First-principles data

Crystal, Space group, Case, Functional, Remark, Result
ScPt2Ga, P4/mmm, -, PBEsol, -, "⟨ρλ⟩ (orientational average) 12.42 10⁻¹⁶ Ω m²; bulk resistivity × MFP, basal plane 8.479 10⁻¹⁶ Ω m²; (ρλ)_c 174.5 10⁻¹⁶ Ω m²; ν_H 0.364; polycrystalline longitudinal elastic wave velocity v_l 4.257 km/s; transverse elastic wave velocity in the polycrystal 1.968 km/s"
Ba2IrCu, R3m, +1.5% biaxial strain in the (0001) plane, HSE06, -, V/N 36.6 Å³/atom
Mg3Mn3Se4Te2, P3m1, -, PBEsol, not the ground state, V/N 27.3 Å³/atom
LaAu2ZnGa2, P-3m1, -, PBEsol, -, "bulk resistivity × MFP, basal plane 11.63 10⁻¹⁶ Ω m²; (ρλ)_c 17.41 10⁻¹⁶ Ω m²; ν_H 0.370; polycrystalline longitudinal elastic wave velocity v_l 3.573 km/s; transverse elastic wave velocity in the polycrystal 1.623 km/s; Debye temperature Θ_D from the average sound velocity 202.5 K"
LiZrIrNi, F-43m, -, PBEsol+DMFT, -, largest local d moment surviving at long times in the paramagnet 0.059 μ_B; largest instantaneous d-shell magnetic moment 1.006 μ_B; mass enhancement m*/m 1.129
SrAg2Al, R-3m, -, PET-MAD-S 1.6 (machine-learned potential), without LO-TO splitting, highest phonon wavenumber at q = 0 (without LO–TO splitting) 248 cm^-1
Ba2As, I4/mmm, +3% biaxial strain in the (100) plane, HSE06, -, lowest optical-branch frequency at the BZ center (negative for an imaginary mode) -49.91 cm^-1
ZrPd5, Cmmm, -, r2SCAN, -, V/N 15.7 Å³/atom
Ga4As3Bi, Amm2, -, GFN1-xTB (tight binding), -, V/N 27.4 Å³/atom
A15 V3Sb, Pm-3n, -, PET-OMat-S (machine-learned potential), -, lowest optical-branch frequency at the BZ center (negative for an imaginary mode) 106.6 cm^-1
ordered Mo0.5W0.5S3, C2/m, -, PBEsol, -, incompressibility 85 GPa
Cs2KRbAu4Se4, Imm2, "+2% uniaxial strain along [100], other dimensions held", MACE-MPA-0 (machine-learned potential), doubtful: it relaxed to a cell whose proportions differ from the given one's by over 8%, "total energy per atom referenced to zero strain 1.578 meV atom⁻¹; uniaxial stress (+ tensile, − compressive) 0.635 GPa"